[DD-RSH-CAM] alpha-Si3N4 (P31c), interstitial As: nearest-neighbour As–Si distance, charge state -3 = 2.29 angstrom, nearest-neighbour As–Si distance, charge state -5 = 2.34 angstrom